First-principles data

crystal  case  functional  remark  result
subsurface H_i beneath Co/Si-terminated CoSi₂(110)  1.2 H atoms/nm², lowest-energy site 2.15–4.3 Å below the surface  RPBE on rescaled rev-vdW-DF2 geometries  the same calculation in rev-vdW-DF2 missed its lab check on pure metals  ΔE_abs for ½ H₂(g) → H(abs) (exothermic negative) 0.90 eV; ΔE relative to on-surface H 1.01 eV
otherwise H-passivated (110) surface of Si  band of the Si-Cl stretch of Cl bonded to Si (one mode per cell) at the reacting site after the step SiH2Cl2(g) → SiH2Cl* + Cl* (at two bonded surface atoms (bare Ge and bare Ge)), 1.3 nm² surface cell  rev-vdW-DF2  the product may have lower forms  harmonic normal-mode frequency 511 cm⁻¹
capacitor stack at 0 V (film: wurtzite Al₀.₆₇Sc₀.₃₃N (0001), both electrodes: Re (0001))  film thickness 8 cation layers, ordered zigzag chains of the minor cation, hcp Re constrained to the film's in-plane lattice, abrupt junctions, one domain  RPBE on r²SCAN+rVV10 geometries  the same calculation in r2SCAN+rVV10 missed its lab check; includes any change in the interface's bonding  ΔΦB for electrons (P away from electrode − P toward electrode) -0.13 eV
(0001)-oriented wurtzite Al₀.₆₇Sc₀.₃₃N between shorted (111)-oriented platinum electrodes  film thickness: 12 cation planes, alloy order: zigzag minority-cation chains, electrodes: fcc Pt strained to the film, interfaces: abrupt, single domain, plane order: tail to head of P  r²SCAN+rVV10  not checked against measurements  polar cation–anion offset (out of plane, cation plane no. 7) 0.51 angstrom; polar cation–anion offset (out of plane, cation plane no. 8) 0.51 angstrom; polar cation–anion offset (out of plane, cation plane no. 9) 0.51 angstrom; polar cation–anion offset (out of plane, cation plane no. 10) 0.51 angstrom; polar cation–anion offset (out of plane, cation plane no. 11) 0.51 angstrom; polar cation–anion offset (out of plane, cation plane no. 12) 0.56 angstrom
nitrided SiO2 on Si(110)  O atom (bonded to 2 Si at 1.62 Å with an angle of 152°; 5.4 Å into the amorphous SiO2 from the interface) in a stack  HSE06  one small model of the interface  IAO partial charge on O in the ground state -0.91 e
wurtzite AlN:Zr with 6.25% cation-site substitution and 2.08% of cation sites vacant for charge compensation  (0001) epitaxial film, -3% biaxial strain, alloy modeled by one Al₄₄Zr₃N₄₈ SQS  r²SCAN  not checked against measurements  low-frequency dielectric constant for E ⊥ c, clamped cell 8.05; ε33^S (static) 10.77
SiO on Ru(101̄1)  -  optB88-vdW//rev-vdW-DF2  the same calculation in rev-vdW-DF2 missed its lab check on binding energies  harmonic Gibbs free energy of adsorption at 10 Pa and 200 °C -2.10 eV; harmonic Gibbs free energy of adsorption at 10 Pa and 300 °C -1.84 eV; harmonic Gibbs free energy of adsorption at 10 Pa and 400 °C -1.59 eV
gas-phase reaction Al(C2H5)2(dmap) → Al(CH3N(CH2)CH2CH(CH3)O)(C2H5) + C2H6  dmap: 1-dimethylamino-2-propoxide  rev-vdW-DF2//PBE0-D3(BJ)  the same calculation in ωB97M-V missed its lab check on main-group barriers  transition-state enthalpy relative to reactants at 298 K, one step 201.3 kJ mol⁻¹